4H-SiC in P63mc, C on Si's site next to F on C's site, 4H polytype, charge 0, spin 1/2, on the hexagonal site of Si and the quasi-cubic site of C, about Cs symmetry, nucleus: Si with 4 C at 1.88 to 1.91 Å, 2.8 Å from the atom with the most spin, mean of 2 alike; DD-PBE0 on HSE06 geometries (remark: the isotropic part lacks core polarization); ²⁹Si a_iso: -22.2 MHz; anisotropic ²⁹Si hyperfine constant b (A∥ = a + 2b): -1.85 MHz
PtAl in P213, No. 198, freestanding 1.22-nm-thick (100)-oriented thin film, 10 atomic layers, both faces Al/Pt-terminated and cut 0.92 Å above the next Al/Pt layer, with 4.2 Cl atoms/nm² adsorbed in an ordered layer on the top face, 300 K, current along the more conductive in-plane <100> axis; RPBE on rescaled r²SCAN geometries (remark: not checked against measurements); conductance per unit width in the ballistic limit: 4.16 G₀/nm; area-normalized ballistic conductance: 0.261 ×10¹⁵ S/m²; conductance per unit cross section relative to bulk in the ballistic limit: 1.13; CRTA conductivity divided by the bulk value at identical τ: 0.954; G_bal/G_bal,clean along the same crystal direction: 0.797
bare monoclinic HfO2(001), C atom (bonded to 3 H and Al, and to Hf of the surface) of intact adsorbed AlMe3, coverage 0.95 per nm²; PBEsol ΔSCF on r²SCAN+rVV10 geometries (remark: not checked against measurements; the surface is metastable, as it has a lower form; at best metastable, as a reacted form is lower); chemical shift of the carbon 1s binding energy relative to carbon bound to 3 H and Al in vapour-phase trimethylaluminium: -0.31 eV
bare Ni(111) surface, ordered monolayer of the thiol C6H6S (R-SH → RS* + ½ H2, R = phenyl), 3.21 molecules per nm², 1 per cell; BEEF-vdW on rev-vdW-DF2 geometries (remark: not checked against measurements; uncertain by about 0.2 μB; a ring has leant over, and binds through its carbons); Δμ_spin of the ferromagnetic slab (coated − uncoated): -1.1 μB per molecule
a-In–Ga–Zn–O with cation ratio In:Ga:Zn = 5:1:3, In atom (bonded to 6 O; 3.63 Å from the defect) at an O vacancy with one H 3.0 Å away (charge -1; as H on metal; the missing O was bonded to 1 Ga and 2 Zn; the metals nearest to the vacant site are Ga at 1.6 Å, Zn at 1.7 Å, Zn at 2.0 Å, Zn at 3.0 Å and Zn at 3.2 Å); LAK on r²SCAN geometries (remark: such values missed their lab check, which had only other elements; a learned potential made the glass; it may ionize in a larger cell; metals trap two of the electrons, and in HSE06 such forms are almost never as stable as charge +1; the sign means little, as η is near 1); ¹¹⁵In quadrupolar coupling constant C_Q: 237 MHz
H-covered AlN(0001)-2×2 with N adatoms, reaction B(C2H5)3(g) + H* → B(C2H5)2* + C2H6(g) (exchange with a surface group; the molecule's C atom bonds to the surface group's H atom, and the rest of the molecule stays on the surface) at a surface N adatom, 1.00 nm² cell; r²SCAN+rVV10 (remark: not checked against measurements; includes a rearrangement of the surface); binding energy of the reactant to the surface (negative if bound): -1.22 eV
F-covered monoclinic ZrO2(-111), 18.0 F atoms/nm², ligand transfer F* + B(CH3)3 → CH3* + BF(CH3)2, which hands CH3 to a top Zr atom (originally bonded to 5 F and 3 O), 1.33 nm² cell; r²SCAN+rVV10 (remark: the starting site has a lower form; the surface is metastable, as it has a lower form); d(C–Zr) of the new bond in the product: 2.20 Å
AlH(CH3)2 on Al-terminated Al3Ti(110) with 17.1 preadsorbed Al atoms per nm², 1.4 nm² cell; optB88-vdW//rev-vdW-DF2 (remark: the same calculation in rev-vdW-DF2 missed its lab check on clean surfaces; an adsorbed state may be short-lived); ΔΔE_ads vs. clean surface (positive = weaker binding): 0.19 eV
amorphous SiO2 with a monoclinic HfO2(001) overlayer, added F atom (bonded to 2 Hf at 2.08 to 2.10 Å with an angle of 153°; 0.9 Å into the monoclinic HfO2 from the interface) at an O vacancy with added 2 F (charge 0; 0.1 Å into the amorphous SiO2 from the interface) in a stack; r²SCAN ΔSCF on HSE06 geometries (remark: atoms' shifts narrowly missed their lab check; one small model of the interface; atoms move off their sites); core-level F 1s binding energy (from the valence band maximum of monoclinic HfO2, calibrated to one measured line): 683.14 eV
bare Al(111), band of the Al-C stretch of CH3 bonded to Al (one mode per cell) at the reacting site after the step SiMe3* → SiMe2* + Me* (earlier: SiMe3(NMe2) dissociates at its bond to NMe2), 1.1 nm² cell; DFT-PBEsol (remark: such values missed their lab check in r2SCAN+rVV10; the product may have lower forms); harmonic vibrational wavenumber ν̃: 584 cm⁻¹
bare (100)-oriented ZrN surface, ordered monolayer of the phosphonic acid C8H19O3P (R-PO(OH)2 → RPO3H* + ½ H2, R = octyl), 4.77 molecules per nm², 1 per cell; optB88-vdW on rev-vdW-DF2 geometries (remark: not checked against measurements); energy of reaction per attached molecule starting from the unfunctionalised substrate and the gas (negative if downhill): -4.96 eV
step 1,3-cyclohexadiene* → cyclo[CH2CHCHCHCHCH]* + H* on Mo(110) bearing a precoverage of 10.7 F atoms per nm², 1.12 nm² cell, chd: 1,3-cyclohexadiene; rev-vdW-DF2 (remark: this method missed its lab check on clean surfaces' barriers; the layer rearranges into a higher form than its reference, and a lower one may exist; the layer has a lower arrangement that the search missed); activation energy from the adsorbed reactant: 0.24 eV
an α-In2Se3-type monolayer of Al2O3, relaxed from a polar start, fourfold metal below and sixfold above; r²SCAN+rVV10 (remark: not checked against measurements; another form is lower than the polar one); valence band maximum at the K point with respect to the top-surface vacuum level: -9.086 eV
HCOO on Ru(0001) with 1.3 dmpd nm⁻² preadsorbed, 1.59 nm² cell, dmpd: 2,4-dimethylpentadienyl; rev-vdW-DF2 (remark: this method missed its lab check on clean surfaces); energy of formation from H2O(g), CH4(g) and H2(g): 0.58 eV
gaseous TaF4(NiPr2)⁻, doublet, anion of: (diisopropylamido)tetrafluorotantalum; ωB97X-D3(BJ); charge on the Ta atom from Hirshfeld population analysis (HPA): 0.63 e; minimum Hirshfeld charge on a single F atom: -0.33 e; highest Hirshfeld charge on any F atom: -0.30 e; Hirshfeld charge of the NiPr₂ ligand: -0.35 e; Hirshfeld spin density on Ta: 0.79; minimum F atomic spin population (Hirshfeld): 0.01
TiN(100) surface, no adsorbates or surface termination groups, reaction TiCl3* → TiCl2* + Cl* (further dissociation; following TiCl4 → TiCl3* + Cl*; the grafted Ti is bonded to one N of the surface), 1.16 nm² cell; transition-state theory on RPBE//r²SCAN+rVV10 (remark: not checked against measurements); log10 of the rate constant in s⁻¹ at 100 °C: -2.0; log10 of the rate constant in s⁻¹ at 200 °C: 1.1; log10 of the rate constant in s⁻¹ at 300 °C: 3.2; log10 of the rate constant in s⁻¹ at 400 °C: 4.6